Computed values

Task: estimate the HSEsol+SOC result for CaHfPb2O6 [F-43m, cubic].
Answer: computed Eg^dir 3.898 eV and median ħω of optical transitions 7.645 eV